First-principles data

Q: What does MACE-MPA-0 (machine-learned potential) give for SnSi₃Ge₄ (P4̄3m)?
A: The energy of mixing ΔE_mix (reference states: SiGe and SnGe, both in space group F4̄3m) is 42.15 meV per atom.